Simulation summary

formula	symmetry	case	theory	result
ScNi₄Cd	F4̄3m, cubic	same cell size and shape as ScNi₄Zn	HSE06	DOS near E_F (about ±0.2 eV) 0.384 states/eV per atom
Ti₂Se	P6₃/mmc, hexagonal	-2.4% (0001) biaxial strain	OFR2	DOS near E_F (about ±0.2 eV) 0.545 states/eV per atom; strain-induced change in total energy 14.10 meV per atom; half-trace of the in-plane stress tensor (compression negative) -5.392 GPa
ZrNiCu	I4mm	-	AM05+SOC	DOS near E_F (about ±0.2 eV) 0.472 states/eV per atom
Hf₂RhCu₃	P4mm, tetragonal	under 4 GPa	r2SCAN	DOS near E_F (about ±0.2 eV) 0.454 states/eV per atom